Calculated properties

With r2SCAN ΔSCF on r2SCAN+rVV10 geometries, we obtain for an N atom (in Cl2H2NZr; bonded to 2 H and Zr) of the adsorbed product of the step N-ZrCl3* + NH3 → N-ZrCl2(NH2)* + HCl (earlier: ZrCl4 binds at N-H and loses Cl as HCl) on β-Si₃N₄ (0001) with surface densities of 6.0 nm⁻² for NH₂ and 6.0 nm⁻² for NH (coverage 0.67 × 10¹⁴ cm⁻²) (remark: not checked against measurements; the product may have lower forms) a N 1s core-level shift with respect to N bound to 3 H atoms in gaseous NH₃ of -4.64 eV, an initial-state component of the N 1s binding energy shift with respect to N coordinated by 3 H atoms in gaseous NH₃ of -1.75 eV and a final-state contribution to the N 1s core-level shift relative to N bonded to 3 H in gas-phase NH₃ of -2.89 eV. With r2SCAN ΔSCF on r2SCAN+rVV10 geometries, we obtain for an N atom (in C6H20HfLaN3O2; bonded to 2 C and Hf; one of 2 alike) of the adsorbed product of the step La-O-H* + Hf(NMe2)4 → La-O-Hf(NMe2)3* + HNMe2 (earlier: LaCp3 binds at O-H and loses Cp as CpH, then H2O replaces the grafted group's Cp with OH, releasing CpH (twice)) on (101) face of alpha-cristobalite SiO₂ carrying 4.9 hydroxyls per square nanometre as single silanols (coverage 0.61 × 10¹⁴ cm⁻²) (remark: not checked against measurements; the product may have lower forms; less sure, as electrons probably drifted into a level that the hole pulls down) a N 1s XPS chemical shift vs. N bonded to 2 C and one Hf in gaseous tetrakis(dimethylamido)hafnium of 0.25 eV and a final-state contribution to the N 1s binding energy shift relative to N bonded to 2 C and Hf in gas-phase Hf(NMe2)4 of -0.53 eV.